Simulation summary

formula; symmetry; method; result; measured
IST; Immm, orthorhombic; r2SCAN+rVV10; "ρ 6.92 g cm⁻³; signed distance to the hull of all other phases (positive above) 43 meV atom⁻¹; cohesive energy (E_coh) 2.94 eV atom⁻¹; total density of states (TDOS) at EF 0.27 per eV per atom"; -
Ba2CdRuO6; Fm-3m; r²SCAN; "ρ 6.77 g cm⁻³; signed distance to the hull of all other phases (positive above) 6 meV atom⁻¹; cohesive energy (E_coh) 4.84 eV atom⁻¹; total density of states (TDOS) at EF 0.73 per eV per atom"; -
MnCu4Se4; I-42m, tetragonal; r²SCAN; "ρ 5.95 g cm⁻³; signed distance to the hull of all other phases (positive above) 22 meV atom⁻¹; cohesive energy (E_coh) 3.56 eV atom⁻¹; total density of states (TDOS) at EF 0.47 per eV per atom"; -
digallium pentatelluride; I4/m, tetragonal; r2SCAN+rVV10; "ρ 5.85 g cm⁻³; signed distance to the hull of all other phases (positive above) -16 meV atom⁻¹; cohesive energy (E_coh) 2.92 eV atom⁻¹"; density = 5.85 g/cm³ (tetragonal)
InAsO3; R3m, rhombohedral; r²SCAN; "ρ 5.07 g cm⁻³; signed distance to the hull of all other phases (positive above) 39 meV atom⁻¹; cohesive energy (E_coh) 4.28 eV atom⁻¹"; -
Ni4CaO8; R-3m, rhombohedral; r²SCAN; "ρ 4.34 g cm⁻³; signed distance to the hull of all other phases (positive above) -22 meV atom⁻¹; cohesive energy (E_coh) 4.73 eV atom⁻¹"; -
Os2ThGe2; I4/mmm, tetragonal; r²SCAN; "ρ 13.68 g cm⁻³; signed distance to the hull of all other phases (positive above) 11 meV atom⁻¹; cohesive energy (E_coh) 6.48 eV atom⁻¹; total density of states (TDOS) at EF 0.50 per eV per atom"; -
Bi2Mg2Sr; P-3m1, trigonal; r2SCAN+rVV10; "ρ 5.82 g cm⁻³; signed distance to the hull of all other phases (positive above) -105 meV atom⁻¹; cohesive energy (E_coh) 2.89 eV atom⁻¹"; -
Nb3MnS6; P6_322, hexagonal; r2SCAN+rVV10; "ρ 4.82 g cm⁻³; signed distance to the hull of all other phases (positive above) -16 meV atom⁻¹; cohesive energy (E_coh) 5.56 eV atom⁻¹; total density of states (TDOS) at EF 0.34 per eV per atom"; density = 4.78 g/cm³ (X-ray)
Ti2Zr3Si3; P6_3/mcm, hexagonal; r²SCAN; "ρ 5.37 g cm⁻³; signed distance to the hull of all other phases (positive above) -4 meV atom⁻¹; cohesive energy (E_coh) 5.95 eV atom⁻¹; total density of states (TDOS) at EF 0.40 per eV per atom"; -
Ti10GeSb6; P-31m, trigonal; r²SCAN; "ρ 6.83 g cm⁻³; signed distance to the hull of all other phases (positive above) -13 meV atom⁻¹; cohesive energy (E_coh) 4.50 eV atom⁻¹; total density of states (TDOS) at EF 0.69 per eV per atom"; -
VPtO4; Cmmm, orthorhombic; r²SCAN; "ρ 8.30 g cm⁻³; signed distance to the hull of all other phases (positive above) 43 meV atom⁻¹; cohesive energy (E_coh) 5.27 eV atom⁻¹"; -
Ir7Co3; C2/m, monoclinic; r²SCAN; "ρ 18.92 g cm⁻³; signed distance to the hull of all other phases (positive above) 41 meV atom⁻¹; cohesive energy (E_coh) 6.36 eV atom⁻¹; total density of states (TDOS) at EF 1.01 per eV per atom"; -
Mn2Be3B2; C2/m; r²SCAN; "ρ 4.69 g cm⁻³; signed distance to the hull of all other phases (positive above) -9 meV atom⁻¹; cohesive energy (E_coh) 4.62 eV atom⁻¹; total density of states (TDOS) at EF 0.27 per eV per atom"; -
InSb2Se3; P-3m1, trigonal; r2SCAN+rVV10; "ρ 5.99 g cm⁻³; signed distance to the hull of all other phases (positive above) 26 meV atom⁻¹; cohesive energy (E_coh) 3.11 eV atom⁻¹; total density of states (TDOS) at EF 0.01 per eV per atom"; -
Ca4N2S; Pnma, orthorhombic; r2SCAN+rVV10; "ρ 2.85 g cm⁻³; signed distance to the hull of all other phases (positive above) -44 meV atom⁻¹; cohesive energy (E_coh) 4.54 eV atom⁻¹"; -